Computed values

compound & system & method & remark & result \\
\hline
MFM capacitor at V = 0 (film: Pca21 Hf$_{0.5}$Zr$_{0.5}$O$_{2}$ (111), both electrodes: Ru (0001)) & 6 cation planes thick, ordered alloy, hcp Ru strained to fit the film, abrupt single-domain model, polarization counted from cubic fluorite, with 1 O added for each outermost cation at its top interface & LDA on r²SCAN+rVV10 geometries & not checked against measurements & change in mean electron barrier of both interfaces on polarization reversal (P$_{up}$ − P$_{down}$) -0.07 eV; areal energy difference ΔE/A (polarised up minus polarised down) -0.49 J m-2 \\
a shorted capacitor of polar (Pca21) Hf0.5Zr0.5O2 (001) between W(110) electrodes & 8 cation planes thick, ordered alloy, bcc W strained to fit the film, abrupt single-domain model, polarization counted from cubic fluorite, with Ta in place of all the outermost cations and 1/2 O added for each outermost cation at its top interface & r²SCAN+rVV10 & not checked against measurements & change in mean electron barrier of both interfaces on polarization reversal (P$_{up}$ − P$_{down}$) -0.60 eV; areal energy difference ΔE/A (polarised up minus polarised down) -0.38 J m-2; first-order estimate of the voltage applied to the top electrode for equal stability of both polarities 0.35 V \\